Calculated properties

crystal	space group	system	method	remark	specific surface energy [J/m2]
silver thallium oxide AgTlO2	R-3m	(10-10) face, d_slab = 9.9 Å	HSE06 hybrid DFT	doubtful: it includes the strain energy of another functional's geometry	1.17
ScIrSn intermetallic	P-62m	(10-10) face, d_slab = 19.5 Å	BEEF-vdW	doubtful: it includes the strain energy of another functional's geometry	1.41
Pd2Al intermetallic	I4/mmm	(100) face, d_slab = 13.2 Å	HISS	doubtful: it includes the strain energy of another functional's geometry	1.99
Ga2Al3AsSb4	Cm	(010) face, d_slab = 8.6 Å	DFT (PBEsol)	-	0.60
NiCuAl	Cmcm	(010) surface, 5.9 Å film	SevenNet-l3i5 (machine-learned potential)	-	1.84
Ir2RhCo3 intermetallic	P3m1	(11-20) face, d_slab = 3.9 Å	DFT (PBEsol)	-	2.88
Pd5AuAl6 intermetallic	P2/m	(001) face, d_slab = 19.5 Å	r2SCAN meta-GGA	-	1.30
SrAu2P	I-4m2	(100) surface, 6.5 Å film	BEEF-vdW	-	0.67
Sr2Cu2ZnO2S2	I4/mmm	(100) face, d_slab = 6.0 Å	MS-PBEl	doubtful: it includes the strain energy of another functional's geometry	0.66
InAlAsSb	Pmn2_1	(110) face, d_slab = 7.5 Å	HSE06 hybrid DFT	-	0.49
LaNiBi	F-43m	(110) surface, 9.4 Å film	HSE06 hybrid DFT	doubtful: it includes the strain energy of another functional's geometry	0.94
Pt5B2	C2/c	(110) surface, 9.0 Å film	r2SCAN meta-GGA	-	1.70